Calculated properties

compound	space group	functional	elastic Debye temperature θD [K]
Ti5AgPt4	Pmmm	MACE-MPA-0 (machine-learned potential)	289.2
AlCu2Ta	P4/mmm	LDA	370.6